{"compound": "Ca5 N4 Pm7 Sn2 Tl2", "space_group": "P2/m, no. 10", "system": "(110)-oriented surface", "method": "r²SCAN", "surface energy [J/m^2]": 0.99}
{"compound": "Ni1 S2", "space_group": "Pnnm, no. 58", "method": "r²SCAN", "B0 [GPa]": 94, "experimental value": "Ni1 S2 (vaesite, Pa-3): bulk modulus = 109 GPa (isothermal, linear P-V fit to 4 GPa, static compression)"}
{"compound": "Na4 Ni1 O3 Tl1", "space_group": "P4/mmm, no. 123", "method": "r²SCAN", "total magnetic moment per atom [Bohr magnetons per atom]": 0.00}
{"compound": "Pt2ZnGa", "space_group": "I4/mmm", "method": "r²SCAN", "cell volume per atom [A^3/atom]": 14.4}
{"compound": "IrWSe5", "space_group": "P-1", "method": "r2SCAN+rVV10", "cell volume per atom [A^3/atom]": 21.3}
{"compound": "C1 Ca1 Ta1 W1", "space_group": "P6₃mc, no. 186", "method": "r²SCAN", "enthalpy of formation [eV per atom]": 0.20}
{"compound": "Ba2 Ni1 P3 Zn2", "space_group": "P6₃/mmc, no. 194", "system": "double counting: fixed, kelvin: 600", "method": "PBEsol+DMFT at 600 K with a fixed double counting", "minimum of the magnetic-ion character at the VBM and at the CBM (DMFT, 0 if gapless or if the gap is set by a wide band) [%]": 0.00}
{"compound": "I4 N3 O3 Y1 Zr4", "space_group": "Pmm2, no. 25", "method": "r2SCAN+rVV10", "cell volume per atom [A^3/atom]": 21.8}